Calculated properties

Crystal; Space group; System; Theory; Remark; Result
HfZrO4; Pc; Al on Zr's site, polar orthorhombic phase, Hf and Zr in alternate (001) planes, charge -1, C1 symmetry, atom: the defect's Al, with 6 O as neighbours; PBEsol at r2SCAN's lattice; -; single-atom (Einstein) wavenumber (stiffest axis, with all other atoms held, 96-site cell, one k-point) 352 cm-1
diamond-cubic germanium; #227; S(Ge)-V(Ge) complex, at the measured lattice, charge -2, C3v symmetry, atom: the defect's S, with 3 Ge as neighbours; RPBE; -; single-atom (Einstein) wavenumber (stiffest axis, with all other atoms held, 64-site cell, one k-point) 235 cm-1
w-aluminum nitride; -; Be(Al)-Hf(Al) complex, charge +1, C1 symmetry, atom: the defect's Be, with 3 N as neighbours; HSE06 at r2SCAN's lattice; -; single-atom (Einstein) wavenumber (stiffest axis, with all other atoms held) 702 cm-1
beta-gallium oxide; -; Al(Ga)-O(i) complex, charge +1, at a 6-fold site of Ga and a 3-fold site of O, C1 symmetry, atom: the defect's O, with 1 O and 1 Al as neighbours; DFT-r2SCAN; -; "single-atom (Einstein) wavenumber (stiffest axis, with all other atoms held) 866 cm-1; single-atom (Einstein) wavenumber (middle axis, with all other atoms held) 409 cm-1; single-atom (Einstein) wavenumber (softest axis, with all other atoms held) 271 cm-1"
3C-silicon carbide; #216; Si(i), 3C polytype, charge +3, Td symmetry, atom: the defect's Si, with 4 C and 6 Si as neighbours; RPBE at r2SCAN's lattice; -; single-atom (Einstein) wavenumber (stiffest axis, with all other atoms held) 546 cm-1
cubic boron nitride; -; C(B)-S(N) complex, charge +1, C3v symmetry, atom: the defect's C, with 3 N and 1 S as neighbours; HSE06 at r2SCAN's lattice; -; single-atom (Einstein) wavenumber (stiffest axis, with all other atoms held) 1022 cm-1
alpha-quartz silica; -; Al(Si)-Cu(i) complex, charge +1, C1 symmetry, atom: the defect's Al, with 4 O as neighbours; DFT-r2SCAN; -; "single-atom (Einstein) wavenumber (stiffest axis, with all other atoms held) 675 cm-1; single-atom (Einstein) wavenumber (middle axis, with all other atoms held) 552 cm-1; single-atom (Einstein) wavenumber (softest axis, with all other atoms held) 390 cm-1"
zincblende gallium phosphide; -; Te(P)-H(i) complex, charge 0, C3v symmetry, atom: the defect's H, with 1 Ga as neighbours; DFT-r2SCAN; the cell may be too small; "single-atom (Einstein) wavenumber (stiffest axis, with all other atoms held) 1671 cm-1; single-atom (Einstein) wavenumber (middle axis, with all other atoms held) 805 cm-1; single-atom (Einstein) wavenumber (softest axis, with all other atoms held) 804 cm-1"